Computed values

α-cristobalite SiO2(101) with 4.9 OCH3 per nm², Cl atom (bonded to C of the surface) of reacted AlCl3 (split into AlCl2 (on O) and CH3Cl (with CH3 from the slab, with no bond to the surface)), coverage 0.61 per nm² | r2SCAN ΔSCF on r2SCAN+rVV10 geometries (remark: not checked against measurements; other products may be lower) | ΔBE(Cl 2p3/2) vs. Cl bonded to Al in AlCl3(g): -2.08 eV | Cl 2p3/2 CLS in the initial-state approximation, relative to Cl bonded to Al in isolated AlCl3 molecules: -1.41 eV | final-state effect on the Cl 2p3/2 core-electron binding energy shift from Cl bonded to Al in gaseous AlCl3: -0.67 eV
pristine rutile TiO2(110), Cl atom (in Cl3Ti; bonded to Ti, and to Ti of the surface; one of 2 alike) of the adsorbed product of the step TiCl4 → TiCl3* + Cl*, adsorbed at an areal density of 0.87/nm² | PBEsol ΔSCF on r2SCAN+rVV10 geometries (remark: not checked against measurements; the product may have lower forms) | ΔBE(Cl 2p3/2) vs. Cl bonded to Ti in TiCl4(g): -1.99 eV
hydroxylated monoclinic ZrO2 (-111) facet with 4.5 μ-OH groups per nm², Cl atom (bonded to Ti; one of 2 alike) of intact adsorbed TiCl4, adsorbed at an areal density of 0.75/nm² | HSE06 ΔSCF on r2SCAN+rVV10 geometries (remark: not checked against measurements; a bond of the surface opens) | ΔBE(Cl 2p3/2) vs. Cl bonded to Ti in TiCl4(g): -3.17 eV
clean monoclinic HfO2(001) surface, Cl atom (bonded to Ta; Cl-Ta 2.33 Å) of intact adsorbed TaCl5, adsorbed at an areal density of 0.95/nm² | r2SCAN ΔSCF on r2SCAN+rVV10 geometries (remark: not checked against measurements; the surface is metastable, as it has a lower form; at best metastable, as a reacted form is lower) | Cl 2p3/2 chemical shift referenced to gas-phase TaCl5, mean of 5 Cl bonded to Ta: -1.08 eV | Cl 2p3/2 initial-state CLS relative to the Cl bonded to Ta in the free TaCl5 molecule, mean of 5 such atoms: 0.14 eV | final-state relaxation contribution to the Cl 2p3/2 core-level binding-energy shift vs. gaseous TaCl5 (Cl bonded to Ta, mean over 5 such atoms): -1.22 eV
Ru(0001) surface with a 1/4 ML p(2×2) oxygen adlayer in hcp hollow sites, Cl atom (bonded to W, and to 2 Ru of the surface) of intact adsorbed WOCl4, adsorbed at an areal density of 0.99/nm² | r2SCAN ΔSCF on r2SCAN+rVV10 geometries (remark: not checked against measurements; at best metastable, as a reacted form is lower) | ΔBE(Cl 2p3/2) vs. Cl bonded to W in WOCl4(g) (adsorbate-free surface work function Φ added): -1.89 eV | Cl 2p3/2 BE shift, initial-state part (adsorbate-free surface WF added, reference: Cl bonded to W in gas-phase WOCl4): 0.78 eV | Cl 2p3/2 BE shift due to final-state effects, referenced to Cl bound to W in WOCl4 vapor (WF of the adsorbate-free surface added to the BE): -2.67 eV
α-Al2O3 (0001) (hydroxylated, bridging OH: 15.3 nm⁻²), Cl atom (in ClZr; bonded to Zr) of the adsorbed product of the step O-H* + (O)2ZrCl2* → (O)3ZrCl* + HCl (earlier: ZrCl4 binds at O-H and loses Cl as HCl, then the grafted group loses Cl as HCl to another O-H), adsorbed at an areal density of 0.73/nm² | HSE06 ΔSCF on r2SCAN+rVV10 geometries (remark: not checked against measurements; the product may have lower forms) | ΔBE(Cl 2p3/2) vs. Cl bonded to Zr in ZrCl4(g): -3.13 eV
(2×2) adatom and rest-atom reconstruction of bare Si(111), Cl atom (bonded to Si of the surface) of reacted ZrCl4 (split into Cl3Zr (on Si) and Cl (on Si)), adsorbed at an areal density of 0.65/nm² | PBEsol ΔSCF on r2SCAN+rVV10 geometries (remark: not checked against measurements; the real surface's full reconstruction is left out; other products may be lower) | ΔBE(Cl 2p3/2) vs. Cl bonded to Zr in ZrCl4(g): -2.14 eV
clean Rh(111) surface, Cl atom (bonded to P; one of 2 alike) of intact adsorbed PCl3, adsorbed at an areal density of 1.01/nm² | PBEsol ΔSCF on r2SCAN+rVV10 geometries (remark: not checked against measurements; at best metastable, as a reacted form is lower) | ΔBE(Cl 2p3/2) vs. Cl bonded to P in PCl3(g) (adsorbate-free surface work function Φ added): -1.98 eV
bare (100)-oriented germanium surface with asymmetric dimers in a primitive (2×2) pattern, Cl atom (in Cl2Ge; bonded to Ge, and to Ge of the surface; one of 2 alike) of reacted GeCl4 (split into Cl2Ge (on Ge) and 2 × Cl (on Ge)), adsorbed at an areal density of 0.78/nm² | r2SCAN ΔSCF on r2SCAN+rVV10 geometries (remark: not checked against measurements; other products may be lower) | ΔBE(Cl 2p3/2) vs. Cl bonded to Ge in GeCl4(g): -2.74 eV | Cl 2p3/2 CLS in the initial-state approximation, relative to Cl bonded to Ge in isolated GeCl4 molecules: -0.16 eV | final-state effect on the Cl 2p3/2 core-electron binding energy shift from Cl bonded to Ge in gaseous GeCl4: -2.58 eV
clean Ta(110) surface, Cl atom (in Cl3Ta; bonded to Ta, and to 3 Ta of the surface; one of 2 alike) of reacted TaCl5 (split into Cl3Ta (on Ta) and 2 × Cl (on Ta)), adsorbed at an areal density of 0.81/nm² | RPBE ΔSCF on r2SCAN+rVV10 geometries (remark: not checked against measurements; other products may be lower) | ΔEB(Cl 2p3/2) + Φ(adsorbate-free surface), relative to the average over 5 Cl bonded to Ta in gaseous TaCl5: -0.98 eV
clean Co(0001) surface, Cl atom (bonded to 3 Co of the surface; one of 4 alike) of reacted SnCl4 (split into Sn (on Co) and 4 × Cl (on Co)), adsorbed at an areal density of 1.19/nm² | RPBE ΔSCF on r2SCAN+rVV10 geometries (remark: not checked against measurements; other products may be lower) | ΔBE(Cl 2p3/2) vs. Cl bonded to Sn in SnCl4(g) (adsorbate-free surface work function Φ added): -2.70 eV
bare β-Ga2O3 (010) surface, Cl atom (in CH3AlCl; bonded to Al, and to Ga of the surface) of reacted AlMe2Cl (split into CH3AlCl (on Ga and O) and CH3 (on Ga)), adsorbed at an areal density of 0.73/nm² | HSE06 ΔSCF on r2SCAN+rVV10 geometries (remark: not checked against measurements; the surface is metastable, as it has a lower form; other products may be lower) | Cl 2p3/2 core-electron binding-energy shift relative to molecular dimethylaluminium chloride in the gas phase, Cl bound to Al: 0.55 eV
bare W(110), Cl atom (bonded to 3 W of the surface) of the adsorbed product of the step TiCl4 → TiCl3* + Cl*, coverage 0.88 per nm² | PBEsol ΔSCF on r2SCAN+rVV10 geometries (remark: not checked against measurements; the product may have lower forms) | ΔBE(Cl 2p3/2) vs. Cl bonded to Ti in TiCl4(g) (adsorbate-free surface work function Φ added): -1.46 eV